Simulation summary

r2SCAN+rVV10 predicts that PdPtBi6 in R-3 has an ε′(633 nm) of -21 and an absorptive part ε2 of the complex permittivity for 633 nm light of 23.

DFT-r2SCAN predicts that Y2Pt4Al3Ge in P-4m2 has an ε′(633 nm) of -5.9 and an absorptive part ε2 of the complex permittivity for 633 nm light of 13.

DFT-r2SCAN predicts that La3Ni2Si3 in Cmcm has an ε′(633 nm) of 3.5 and an absorptive part ε2 of the complex permittivity for 633 nm light of 16.

DFT-r2SCAN predicts that NiCuAl in Cmcm has an ε′(633 nm) of -8.3 and an absorptive part ε2 of the complex permittivity for 633 nm light of 9.9.

DFT-r2SCAN gives SrPdP in I4_1md an ε′(633 nm) of 2.8 and an absorptive part ε2 of the complex permittivity for 633 nm light of 14.

DFT-r2SCAN predicts that YNiAl in P-62m has an ε′(633 nm) of 2.9 and an absorptive part ε2 of the complex permittivity for 633 nm light of 22.

DFT-r2SCAN gives CaY2MgAu4 in R-3m an ε′(633 nm) of -7.0 and an absorptive part ε2 of the complex permittivity for 633 nm light of 5.9.

DFT-r2SCAN gives MgPdAl in Pnma an ε′(633 nm) of -14 and an absorptive part ε2 of the complex permittivity for 633 nm light of 15.

r2SCAN+rVV10 gives BaPt2Bi2 in P21/m an ε′(633 nm) of -1.1 and an absorptive part ε2 of the complex permittivity for 633 nm light of 12.

DFT-r2SCAN gives RhPt2Ge4 in C2/m an ε′(633 nm) of 2.2 and an absorptive part ε2 of the complex permittivity for 633 nm light of 22.

DFT-r2SCAN predicts that Cu4Ge in Imma has an ε′(633 nm) of -13 and an absorptive part ε2 of the complex permittivity for 633 nm light of 16.

DFT-r2SCAN predicts that La2Ni3PdGe4 in P-4m2 has an ε′(633 nm) of 1.0 and an absorptive part ε2 of the complex permittivity for 633 nm light of 14.